Calculated properties

According to r2SCAN+rVV10, interstitial H near the interface of amorphous HfO2 on monolayer MoS2 (0.4 Å into the monolayer MoS2 from interface 2, bonded to 1 O at charge +1, bonded to 1 S at charge -1) (remark: one site in one model; shallow levels aren't counted) has a stable charge across the gap of monolayer MoS2 of 1 e.

At the HISS level, S on O's site near the interface of amorphous SiO2 on monolayer MoS2 (4.1 Å into the amorphous SiO2 from interface 2, at a site bonded to 2 Si) (remark: one site in one model; shallow levels aren't counted) shows a stable charge across the gap of monolayer MoS2 of 0.00 e.

At the HISS level, the O interstitial near the amorphous Al2O3/monolayer MoS2 interface (0.4 Å into the monolayer MoS2 from interface 1, bonded to 1 S at charge 0, bonded to 2 Al + 1 H at charge -2) (remark: one site in one model; shallow levels aren't counted; includes a wider rearrangement of the stack; the defect moves or rebonds away from this site) shows a stable charge across the gap of monolayer MoS2 of 0.00 e.